First-principles data

## Ba6CeO8 (Fm-3m)
DFT (r2SCAN) results
r²SCAN energy gap without spin-orbit interaction: 2.59 eV